First-principles data

O6ReSr2Tm (#225), (311) slab, terminated by SrO (out of SrO2), with O beneath
functional: r²SCAN
work function: 2.5 eV